Calculated properties

GdRhTe (Pnma) was studied in r2SCAN, where its crystal density equals 9.80 g/cm^3, its ΔE vs. competing phases equals 108 meV/atom, its cohesive energy equals 5.01 eV per atom and its electronic DOS g(E_F) equals 0.18 per eV per atom.
hexagonal BiPd₂Te₂ (P6₃/mmc, No. 194) was studied in r2SCAN, where its crystal density equals 9.16 g/cm^3, its ΔE vs. competing phases equals 31 meV/atom, its cohesive energy equals 3.33 eV per atom and its electronic DOS g(E_F) equals 0.50 per eV per atom.
Within r²SCAN+rVV10, hexagonal Ta₄Co₃ (P6/mmm, No. 191) is found to have a crystal density of 14.78 g/cm^3, a ΔE vs. competing phases of 96 meV/atom, a cohesive energy of 7.01 eV per atom and an electronic DOS g(E_F) of 0.96 per eV per atom.
orthorhombic La₄Ga₆O₁₅ (Ima2, No. 46) was studied in r2SCAN, where its crystal density equals 5.94 g/cm^3, its ΔE vs. competing phases equals 12 meV/atom and its cohesive energy equals 5.79 eV per atom.
orthorhombic Ca₂BiO₂(AsO₄) (Cmc2₁, No. 36) was studied in r2SCAN, where its crystal density equals 5.21 g/cm^3, its ΔE vs. competing phases equals -28 meV/atom and its cohesive energy equals 4.92 eV per atom.
Within r2SCAN, tetragonal Fe₁₃Ir₃ (P4/mmm, No. 123) is found to have a crystal density of 10.85 g/cm^3, a ΔE vs. competing phases of -3 meV/atom, a cohesive energy of 5.26 eV per atom and an electronic DOS g(E_F) of 0.42 per eV per atom.
Within r²SCAN+rVV10, K2NbF6 (P-3m1) is found to have a crystal density of 3.57 g/cm^3, a ΔE vs. competing phases of 14 meV/atom and a cohesive energy of 4.84 eV per atom.
Within r2SCAN, hexagonal HfZn₃ (P6₃/mmc, No. 194) is found to have a crystal density of 9.94 g/cm^3, a ΔE vs. competing phases of 8 meV/atom, a cohesive energy of 2.93 eV per atom and an electronic DOS g(E_F) of 0.45 per eV per atom.